Ba4 P5 Pt5 (space group #63)
functional: r²SCAN
mean Bader atomic volume of barium: 24.0 Å3
mean Bader atomic volume of platinum: 23.3 Å3
mean Bader atomic volume of phosphorus: 19.5 Å3

V2 Zn1 (space group #69)
functional: r²SCAN
mean Bader atomic volume of vanadium: 12.5 Å3
mean Bader atomic volume of zinc: 15.1 Å3